Calculated properties

| Crystal | Space group | Functional | Result |
|---|---|---|---|
| tetragonal AuBaGa3 | I4mm | r2SCAN | ρ × λ (worst axis) 23.0 ×10⁻¹⁶ Ω m² |
| monoclinic Au2Ge2La3 | C2/m | r2SCAN | ρ × λ (worst axis) 26.9 ×10⁻¹⁶ Ω m² |
| Fe2Co | Cmcm | r2SCAN | ρ × λ (worst axis) 11.4 ×10⁻¹⁶ Ω m²; charge-current spin polarization Pj 80 % |
| Cr2PaSe6 | C2/m | r2SCAN+rVV10 | ρ × λ (worst axis) 134 ×10⁻¹⁶ Ω m²; charge-current spin polarization Pj 15 % |